Calculated properties

Task: estimate the r²SCAN result for SrIn2SnO6 (R3) (with the lattice vectors of CaIn2SnO6).
Answer: average nearest-neighbor distance 2.104 Å and average distance from the Sr site to its 6 nearest neighbors 2.486 Å

Task: estimate the TM result for Ag2GaBSSe3 (P1) (remark: doubtful: the cell isn't fully relaxed).
Answer: hole effective mass (harmonic mean over directions) 0.382 mₑ and ΔE_mix vs. C2 Ag2B2SSe3 and C2 Ag2Ga2SSe3 -0.105 meV/atom

Task: estimate the PBEsol result for ordered InP0.75Sb0.25 (Pmm2).
Answer: Voigt–Reuss–Hill shear modulus 28.01 GPa, E_Hill 72.45 GPa, ν_H 0.293, Vickers hardness (empirical model) 4.229 GPa, polycrystalline longitudinal elastic wave velocity v_l 4.338 km s⁻¹ and v_t (polycrystal) 2.346 km s⁻¹

Q: What does PBEsol give for RuAl5 (Pmmm)?
A: The lowest zone-centre optic mode frequency (negative when imaginary) is 131.5 cm^-1.

Task: estimate the HSE06 result for WAlO4 (C2/m) (+1.5% shear, axes [100] and [010]).
Answer: lowest zone-centre optic mode frequency (negative when imaginary) 160.1 cm^-1

Task: estimate the r2SCAN+rVV10 result for HfZrPtTe6 (Cm).
Answer: mass per unit volume 7.653 g cm⁻³, average nearest-neighbor distance 2.759 Å, length of lattice vector a 15.38 Å, b 3.986 Å, c 9.165 Å and lattice angle β of the conventional cell 108.1 degrees

Q: What does PET-OMAD-S (machine-learned potential) give for ordered WSi1.75Ge0.25 (Imm2)?
A: The bulk modulus B is 211 GPa.

Q: What does PBEsol give for CaYIrRh3 (R3m) (+3.6% shear, axes [0001] and [1-100])?
A: The lowest zone-centre optic mode frequency (negative when imaginary) is 84.85 cm^-1.

Q: What does HISS give for PbZn3Se2Te2 (Cm)?
A: The theoretical E_gap is 1.8 eV.

Q: What does WC give for Li3H2F (P-3m1)?
A: The theoretical E_gap is 4.2 eV.

Task: estimate the PET-MAD-S 1.6 (machine-learned potential) result for GaAl2As3 (Cmc21).
Answer: enthalpy of formation -0.5 eV per atom

Task: estimate the EV93 result for Mg2ZnCdS4 (I-4).
Answer: one-third of the trace of the high-frequency dielectric tensor 4.389, directionally averaged long-wavelength refractive index 2.095 and n_e − n_o 0.010

Task: estimate the r2SCAN+SOC result for Zn3HgS3Se (Amm2).
Answer: CBM effective mass 0.14 mₑ

Q: What does r²SCAN give for TaWMoSi6 (Fmm2)?
A: The enthalpy of formation is -0.4 eV per atom.

Task: estimate the LDA result for Cu2GaAlSeS3 (P1).
Answer: hole effective mass (harmonic mean over directions) 0.417 mₑ

Q: What does HSE06 give for Au2In2BiSb (P-4m2) (+3% isotropic strain within the (001) plane)?
A: The lowest zone-centre optic mode frequency (negative when imaginary) is 39.88 cm^-1.